Calculated properties

| crystal | symmetry | case | expt. | functional | remark | result |
|---|---|---|---|---|---|---|
| Mn2CuGa | P4/mmm | - | - | DFT-r2SCAN | - | shear modulus 50 GPa; Young's modulus 128 GPa |
| PtRh3Te8 | P-3m1 | - | - | DFT-r2SCAN | - | shear modulus 22 GPa; Young's modulus 57 GPa |
| YCo3B2 | #191 | - | - | DFT-r2SCAN | - | shear modulus 139 GPa; Young's modulus 341 GPa |
| CaGa4As4 | #164 | - | - | r2SCAN+rVV10 | - | net moment 0.0 μB per atom |
| ZrOSe | #129 | - | - | DFT-HSE06 | - | theoretical least direct gap 1.99 eV; theoretical band gap with spin-orbit coupling 1.84 eV |
| VN2O7 | #14 | - | - | r2SCAN+U+rVV10 | - | volume 13 Å³ per atom |
| Bi2CoGaO6 | #11 | treated as non-magnetic | - | r2SCAN+U+rVV10 | - | density 8.42 g/cm³ |
| Sc3MgPtP5 | #63 | - | - | r2SCAN+rVV10 | - | net moment 0.0 μB per atom |
| Sr3Tc4O12 | #229 | element: Na | - | the filling of voids (the only filling that fitted) | - | Na atoms taken up per formula unit 1 |
| bonattite (CuSO4·3H2O) | - | - | - | DFT-r2SCAN | - | bulk modulus 45 GPa |
| Ba2Mn2O5 | #141 | - | - | DFT-r2SCAN | - | volume 16 Å³ per atom |
| Ag2MgGeS4 | Pc | - | - | DFT-r2SCAN | - | bulk modulus 59 GPa |
| K3Si3N5 | P-1 | - | - | G0W0 from r2SCAN | - | least direct gap by G0W0 from r2SCAN 4.48 eV; excess of the least direct gap over the band gap by G0W0 from r2SCAN 0.05 eV |
| PbO2 | #225 | - | PbO2 (P42/mnm): cohesive energy 970.7 kJ/mol, or 3.354 eV per atom (standard enthalpy of atomisation at 298 K); PbO2 (phase not stated): density 9375 kg/m³ (tetragonal) | r2SCAN+rVV10 | - | density 10.67 g/cm³; energy above competing phases 103 meV/atom; cohesive energy 3.86 eV/atom; states at Fermi level 0.12 per eV per atom |
| GdVB4 | P6/mmm | - | - | DFT-r2SCAN | - | density 7.11 g/cm³; energy above competing phases 63 meV/atom; cohesive energy 6.24 eV/atom; states at Fermi level 0.20 per eV per atom |
| Nb3Ni(111) slab | #223 | treated as non-magnetic | - | DFT-r2SCAN | - | work function 3.8 eV |
| HgMn2Te2 | I4/mmm | - | - | r2SCAN+rVV10 | - | volume 29 Å³ per atom |
| WMo2N6 | Cmcm | - | - | DFT-HSE06 | - | theoretical least direct gap 1.51 eV |
| D019 TiCo3 | P63/mmc | double counting: fixed, bands: r2scan, kelvin: 600 | - | r2SCAN+DMFT at 600 K with a fixed double counting, paramagnetic | - | paramagnet's gap by DMFT 0.0 eV; mass enhancement by DMFT 1.39; electronic heat capacity coefficient γ by DMFT, per formula unit 17.4 mJ/(mol K²); paramagnet's largest lasting local moment along one axis by DMFT 0.25 μB; largest instantaneous local moment along one axis by DMFT 1.59 μB |
| Cs2Mn6GeS5 | Fmm2 | - | - | DFT-HSE06 | - | energy of formation -1.0 eV per atom |
| ZnBeTe2 | #122 | - | - | r2SCAN+rVV10 | - | density 5.46 g/cm³; energy above competing phases 6 meV/atom; cohesive energy 3.14 eV/atom |
| BaYCuO3 | #15 | - | - | DFT-r2SCAN | - | density 5.27 g/cm³; energy above competing phases 58 meV/atom; cohesive energy 5.75 eV/atom |
| Li3ScNi2 | Fd-3m | - | - | DFT-r2SCAN | - | theoretical band gap 0.0 eV |
| Ni2CoMoO6 | #9 | - | - | r2SCAN+U | - | volume 11 Å³ per atom |
| Ga(CO3)F | #14 | - | - | r2SCAN+rVV10 | - | theoretical least direct gap 5.36 eV |
| Ni3ZrO5 | #7 | - | - | r2SCAN+U | - | net moment 0.0 μB per atom |
| HgBeS2 | #122 | - | - | G0W0 with the Wannier-Mott model (from r2SCAN) | with the binding by the Wannier-Mott model | theoretical optical gap by G0W0 and the Bethe-Salpeter equation 2.77 eV |
| YAl3S6 | #72 | - | - | DFT-r2SCAN | - | net moment 0.0 μB per atom |
| ZrNbFe4 | #216 | - | - | DFT-r2SCAN | - | density 7.89 g/cm³; energy above competing phases 28 meV/atom; cohesive energy 5.22 eV/atom; states at Fermi level 0.84 per eV per atom |
| AcInSeS | #119 | - | - | G0W0 from r2SCAN (with r2SCAN's spin-orbit coupling added) | - | theoretical least direct gap by G0W0 with spin-orbit coupling 1.32 eV; theoretical excess of the least direct gap over the band gap by G0W0 with spin-orbit coupling 0.32 eV |
| Y2Cr2S5 | #2 | - | - | r2SCAN+rVV10 | - | net moment 0.0 μB per atom |
| FeCo4Al | #12 | - | - | DFT-r2SCAN | - | net moment 1.6 μB per atom |